First-principles data

bare Co(0001), surface Co atom (bonded to 9 Co, and to Al of the adsorbate; level with the adsorbate-free surface's top heavy atom; one of 3 alike) beside reacted AlHMe2 (split into CH3Al (on Co), H (on Co) and CH3 (on Co)), coverage 1.19 per nm² | r2SCAN ΔSCF on r2SCAN+rVV10 geometries (remark: its lab check passed, but had no case like this; its calibration, in a metal, may not carry over; other products may be lower; about the mean of a spin-split line) | Co 2p3/2 core-level binding energy relative to EF (calibrated against one experimental peak): 778.40 eV
otherwise bare Si(001)-2×1 surface with a full top layer of Sb atoms, neutral Pb atom on Si's site, 2.36 nm² surface cell | r2SCAN+rVV10 | d_mean of the Pb–host bonds, Pb in the 2nd atomic layer: 2.73 Å | mean Pb–host bond length at a layer-3 site between the dimer rows: 2.61 Å | mean Pb–host bond length in the fourth atomic layer (between the dimer rows): 2.60 Å | mean nearest-neighbour Pb–host distance in the fourth atomic layer, below a dimer row: 2.56 Å | average Pb–host bond length for Pb in the sixth atomic layer: 2.57 Å | average Pb–host bond length, ninth atomic layer: 2.57 Å
Ta segregated at the Σ9 (114)[1-10] symmetric tilt grain boundary in fcc Rh, solute concentration at the boundary of 1 atom/1.23 nm² | RPBE (remark: only its sign in r2SCAN was checked against measurements; the fracture surfaces are metastable) | Rice-Wang strengthening energy per solute atom (positive = strengthening, negative = embrittling), solute in its most stable site on either fracture surface: -0.20 eV
Co/Ir(100), single adatom at a close-packed step | r2SCAN+rVV10 | dNN(Ir) at the step foot: 2.47 Å | QTAIM charge at the foot of the step: 0.54 e | Hirshfeld local magnetic moment magnitude at the bottom of the step: 2.25 μB
fluorinated α-Al2O3(0001), with 15.3 bridging F per nm², surface F atom (bonded to C of the adsorbate; 1.7 Å above the adsorbate-free surface's top heavy atom) beside reacted CH2 (turned into CH2F (with F from the slab, on Al)), coverage 0.73 per nm² | r2SCAN on r2SCAN+rVV10 geometries (remark: other products may be lower) | Q_Bader of F (ground state): -0.65 e | Bader charge on F in the core-hole state, including the charge of the hole: 0.07 e
reaction MoCp2Cl2* + H* → MoCpCl2* + CpH* on Mo(110) precovered with 11.4 H per nm², surface cell area 1.75 nm² | rev-vdW-DF2 (remark: this method missed its lab check on clean surfaces' barriers; the clean surface was searched harder than the layer; only an estimate, as no saddle converged; it binds differently on the clean surface; the clean surface's cell may differ in width; the clean surface's value is doubtful) | ETS(covered) − ETS(clean), both relative to the gas phase: 0.88 eV
α-quartz SiO2, boron at an interstitial site, total spin moment of 0 μB in the +1 charge state and 1 μB in the 0 charge state, with a metastable structure in the +1 charge state | DFT-HSE06 (remark: one charge is never the lowest (negative U); such values missed their lab check) | emission FWHM at 0 K for electron capture in charge state +1: 0.62 eV | PL band width W(0 K) for hole capture by the 0 state: 0.60 eV
reaction AlH3(N(CH3)3)* → AlH2(N(CH3)3)* + H* on Al/Ni-terminated NiAl(110) precovered with 1.2 iPr-dad per nm², 1.64 nm² cell, iPr-dad: 1,4-diisopropyl-1,4-diazabutadiene | harmonic transition-state theory on rev-vdW-DF2 (remark: this method missed its lab check on clean surfaces' barriers; may be too fast, as any rise to the separated fragments isn't counted) | log10 of the forward rate constant in s⁻¹ at 200 °C: 12.7 | log10 of the forward rate constant in s⁻¹ at 300 °C: 12.8 | log10 of the forward rate constant in s⁻¹ at 400 °C: 12.9 | log10(sr) at 300 °C, with sr the reactive sticking coefficient without blocking by the layer: 0.0
H-terminated Si(110) (one H per top-layer Si atom), surface Si atom (bonded to 3 Si, and to O of the adsorbate; 0.1 Å above the adsorbate-free surface's top heavy atom) beside reacted hexafluoroacetylacetone (enol) (turned into C5H3F6O2 (with H from the slab, on Si)), surface concentration Γ = 0.80 nm⁻² | r2SCAN on r2SCAN+rVV10 geometries (remark: other products may be lower) | Q_Bader of Si (ground state): 0.68 e | Bader charge on Si in the core-hole state, including the charge of the hole: -0.37 e
germanium and tin co-doped ZrO2, antipolar orthorhombic phase (Pbca), at 6.25% and 6.25% of cation sites, respectively, zero pressure, one Zr28Ge2Sn2O64 SQS | DFT-r2SCAN (remark: not checked against measurements) | ΔE relative to the polar Pca2_1 phase: 33.5 meV per formula unit
layer-doped Pca21 HfO2 (Sr cation fraction 6.25%, adjacent cation planes parallel to the ab plane filled in succession, charge compensated by vacancies on 3.12% of the O sublattice), Hf30Sr2O62 cell, zero applied stress, homogeneous P reversal with polar → spacer and spacer → polar layer transformation | DFT (LDA) (remark: the same calculation in r2SCAN+rVV10 missed its lab check; real films switch at far lower fields) | intrinsic coercive field for forward switching, from the steepest slope of the energy path: 10.4 MV/cm | Ec (intrinsic, max. path slope, backward): 10.6 MV/cm
the reaction SiHI* → SiH* + I* on Si/Ti-terminated Ti5Si3(0001) | r2SCAN+rVV10//rev-vdW-DF2 (remark: the same calculation in rev-vdW-DF2 missed its lab check; run without spin, with rev-vdW-DF2's change with spin added; the program warned about an electronic state; the barrier may be far too high, as the top wasn't joined to the reactant; no saddle, as the path falls straight to the products) | forward barrier on the proposed reaction coordinate, measured from the adsorbed reactant: 0.89 eV
the reaction Ru(dmpd)2* → Ru(dmpd)* + dmpd* on Ru(10-15) precovered with 5.9 CO per nm², 1.69 nm² cell, dmpd: 2,4-dimethylpentadienyl | RPBE//rev-vdW-DF2 (remark: a lower path may have been missed; DFT didn't follow the whole path; the reactant is unbound in this method, so this means little; the top lies below the separated reactants or products) | energy barrier for the surface reaction from the adsorbed initial state: -0.07 eV
hydroxylated m-ZrO2(-111) at a bridging OH coverage of 4.5 nm⁻², C atom (bonded to 2 H, C and S) of intact adsorbed BuSH, surface concentration Γ = 0.75 nm⁻² | HSE06 ΔSCF on r2SCAN+rVV10 geometries (remark: its lab check passed, but had no case like this; at best metastable, as a reacted form is lower; a bond of the surface opens) | C 1s core ionization energy (relative to the vacuum level of the surface with no adsorbate, calibrated using one experimental peak): 290.17 eV
β-Si3N4, boron at the silicon position adjacent to a silicon-on-nitrogen antisite, 3-fold Si-coordinated N site, mean distance 1.73 Å, total magnetic moment 0 μB for q = +2 and 1 μB for q = +1 | HISS (remark: such barriers missed their lab check, and real ones can be far lower) | Marcus barrier for electron capture in charge state +2: 1.46 eV | classical hole trapping barrier from configuration-coordinate potential energy curves, defect charge +1 before capture: 0.11 eV | Marcus activation energy for hole capture by the defect in charge state +1: 0.03 eV
glassy HfF4, reaction Hf(Me2amd)3* + F* → Hf vacancy + HfF(Me2amd)3(g) (Me2amd = N,N'-dimethylacetamidinate) at a top Hf atom (originally bonded to 6 F), 1.39 nm² surface cell | rev-vdW-DF2//r2SCAN+rVV10 (remark: not checked against measurements; a state may be metastable; one site of one small amorphous model) | desorption energy of the volatile etch product: 2.41 eV
amorphous InGaZnO4 of low density (4.75 g/cm³), O atom (bonded to 2 In and 1 Zn; 3.19 Å from the defect) at interstitial H (charge -1; as a hydroxyl; nearest metals Zn at 2.6 Å, Zn at 2.7 Å, In at 3.0 Å, Ga at 3.5 Å and In at 3.8 Å) | HSE06 on r2SCAN geometries (remark: such values missed their lab check; a learned potential made the glass; the structure isn't a minimum in HSE06; metals trap two of the electrons, and in HSE06 such forms are almost never as stable as charge +1; includes a lasting rearrangement of the glass) | oxygen-17 quadrupolar coupling C_Q: 4.88 MHz
SiO2 on the polar faces of 4H-SiC, C dangling bond (backed by three Si) with added NH2 (charge 0; 0.6 Å into the amorphous SiO2 from the interface at the C face (000-1) of 4H-SiC; nearest its centre are N at 0.3 Å, H at 1.0 Å and H at 1.0 Å) in a stack | PBEsol on HSE06 geometries (remark: atoms' shifts narrowly missed their lab check; one small model of the interface) | initial-state contribution to the defect-induced C 1s binding-energy shift of an atom 1.3 Å from the defect's center: 0.81 eV | initial-state contribution to the defect-induced Si 2p binding-energy shift of an atom 2.5 Å from the defect's center: -0.04 eV | initial-state contribution to the defect-induced Si 2p binding-energy shift of an atom 2.6 Å from the defect's center: -0.10 eV | initial-state contribution to the defect-induced O 1s binding-energy shift of an atom 2.7 Å from the defect's center: 0.10 eV | initial-state contribution to the defect-induced Si 2p binding-energy shift of an atom 2.8 Å from the defect's center: -0.02 eV | initial-state contribution to the defect-induced O 1s binding-energy shift of an atom 2.8 Å from the defect's center: 0.05 eV
Ga2O3 in the amorphous phase, Ga atom (bonded to 4 O; 3.58 Å from the defect) at an O vacancy (charge +2; the missing O was bonded to 3 Ga; nearest metals Ga at 1.6 Å, Ga at 2.0 Å, Ga at 2.1 Å, Ga at 3.6 Å and Ga at 3.6 Å) | LAK on r2SCAN geometries (remark: such values missed their lab check; a learned potential made the glass; includes a lasting rearrangement of the glass) | ⁷¹Ga NMR quadrupolar coupling parameter C_Q: 10.3 MHz
trigonal Ni2Al3 (P-3m1, no. 164), oxygen at an interstitial site, forcing a single Ni atom off its regular site | RPBE + defect scattering theory (remark: not checked against measurements; less reliable, as a host atom has left its site) | average residual resistivity per at.% over crystal directions, dilute limit: 29.5 μΩ cm per at.%
the reaction AlH(CH3)2* → AlH(CH3)* + CH3* on Al-terminated RuAl(100) precovered with 2.5 (EtCp) per nm², 1.61 nm² cell | RPBE//rev-vdW-DF2 (remark: this method puts whole depositions too far uphill; the layer rearranges into a higher form than its reference, and a lower one may exist; the search may have missed a lower arrangement of the layer) | reaction energy at infinite separation of the adsorbed species: 0.63 eV
H at an interstitial site in amorphous In-Ga-Mg oxide (In:Ga:Mg = 1:1:1 at. ratio), 154-atom model no. 3, EF = E_CBM, chemical potential from ½H2 | HISS (remark: a learned potential made the glass; not checked against measurements; includes a lasting rearrangement of the glass) | defect formation energy at the lowest-energy site (q = -1, OH beside two trapped electrons): -0.20 eV
tetragonal ZrSiO4 (I4_1/amd, no. 141), fluorine at the oxygen position adjacent to yttrium at the zirconium position, charge +1, spin 1/2, about C1 symmetry, nucleus: O with 1 Si at 1.66 Å and 2 Zr at 2.23 to 2.28 Å, 2.44 Å from the atom with the most spin | PBEsol on HSE06 geometries (remark: the sign means little, as η is near 1) | e²qQ/h for ¹⁷O: 2.69 MHz
molybdenite (MoS2) (P6_3/mmc, no. 194), rhenium at the molybdenum position adjacent to selenium at the sulfur position, 2H polytype, at the measured lattice, charge -1, atom: Se with 2 Mo at 2.52 to 2.56 Å, 1 Re at 2.54 Å and 7 S at 3.01 to 3.23 Å, part of the defect | r2SCAN ΔSCF (remark: such values missed their lab check, which had only other elements) | Se 3d XPS chemical shift vs. Se on the S site (q = 0): -0.45 eV | initial-state Se 3d binding-energy shift with respect to the Se_S defect with charge 0: -0.34 eV | final-state contribution to the Se 3d core-level shift relative to Se on the S site in charge state 0: -0.11 eV